DFT results

Task: estimate the DD-PBE0 result for interstitial H in amorphous In-Ga-Zn oxide (In:Ga:Zn = 1:2:1) (171-atom sample no. 7, Fermi level at the conduction band minimum, against ½H2) (remark: a learned potential made the glass; not checked against measurements).
Answer: formation energy at the most stable site in charge state +1 -0.27 eV and defect formation energy at the lowest-energy site (q = -1, only the hydride counted for q = -1) -0.11 eV

Q: What does DD-PBE0 give for oxygen vacancy, amorphous InGaZnO4, 3 K/ps cooling (E_F at CBM, ½O2 as reference state, 168-atom structure no. 1) (remark: a learned potential made the glass; not checked against measurements)?
A: The formation energy at the most stable site in charge state 0 is 2.71 eV.

Q: What does HSE06 (relaxed in HSE06) give for an O vacancy in amorphous In-Ga-Zn oxide (In:Ga:Zn = 3:2:1) (174-atom sample no. 5, Fermi level at the conduction band minimum, against ½O2) (remark: a learned potential made the glass; not checked against measurements)?
A: The formation energy at the most stable site in charge state +2 is 2.21 eV and the formation energy at the most stable site in charge state 0 is 2.36 eV.

Q: What does HSE06 give for a-In-Zn-O (In:Zn = 5:1) containing an H_i defect (E_F at CBM, ½H2 as reference state, 174-atom structure no. 5) (remark: a learned potential made the glass; not checked against measurements; includes a lasting rearrangement of the glass)?
A: The most-stable-site formation energy (charge -1, OH plus two adjacent trapped electrons) is -0.13 eV.

Task: estimate the HISS result for O-site vacancy in 5:1 Ga:Zn amorphous oxide (cation atomic ratio) (E_F at CBM, ½O2 as reference state, 174-atom structure no. 5) (remark: a learned potential made the glass; not checked against measurements).
Answer: formation energy at the most stable site in charge state +2 4.30 eV and formation energy at the most stable site in charge state 0 2.89 eV

Task: estimate the HISS result for V_O in amorphous In-Ga-Zn-O (In:Ga:Zn = 1:4:1 at. ratio) (E_F at CBM, ½O2 as reference state, 174-atom structure no. 6) (remark: a learned potential made the glass; not checked against measurements).
Answer: formation energy at the most stable site in charge state +2 4.48 eV and formation energy at the most stable site in charge state 0 2.99 eV

Q: What does r2SCAN give for an O vacancy in amorphous Ga-Zn oxide (Ga:Zn = 2:1) (168-atom sample no. 3, Fermi level at the conduction band minimum, against ½O2) (remark: a learned potential made the glass; not checked against measurements)?
A: The formation energy at the most stable site in charge state +2 is 2.79 eV and the formation energy at the most stable site in charge state 0 is 3.12 eV.

Task: estimate the HSE06 (relaxed in HSE06) result for interstitial H in amorphous Ga2O3 (180-atom sample no. 7, Fermi level at the conduction band minimum, against ½H2) (remark: a learned potential made the glass; not checked against measurements).
Answer: formation energy at the most stable site in charge state +1 -0.23 eV and defect formation energy at the lowest-energy site (q = -1, only the hydride counted for q = -1) 0.30 eV

Q: What does HISS give for an O vacancy in amorphous In-Ga oxide (In:Ga = 1:2) (180-atom sample no. 8, Fermi level at the conduction band minimum, against ½O2) (remark: a learned potential made the glass; not checked against measurements)?
A: The formation energy at the most stable site in charge state 0 is 2.55 eV.

Q: What does DD-PBE0 give for a-In-Zn-O (In:Zn = 1:3) containing an H_i defect (E_F at CBM, ½H2 as reference state, 153-atom structure no. 1) (remark: a learned potential made the glass; not checked against measurements; includes a lasting rearrangement of the glass)?
A: The most-stable-site formation energy (charge -1, OH plus two adjacent trapped electrons) is -0.37 eV.

Q: What does DD-PBE0 give for an O vacancy in amorphous In-Ga oxide (In:Ga = 2:1) (180-atom sample no. 8, Fermi level at the conduction band minimum, against ½O2) (remark: a learned potential made the glass; not checked against measurements)?
A: The formation energy at the most stable site in charge state +2 is 1.66 eV and the formation energy at the most stable site in charge state 0 is 2.24 eV.

Task: estimate the HSE06 result for a-In-Ga-O (In:Ga = 1:1) containing an H_i defect (E_F at CBM, ½H2 as reference state, 180-atom structure no. 6) (remark: a learned potential made the glass; not checked against measurements).
Answer: formation energy at the most stable site in charge state +1 -1.03 eV and defect formation energy at the lowest-energy site (q = -1, only the hydride counted for q = -1) 0.96 eV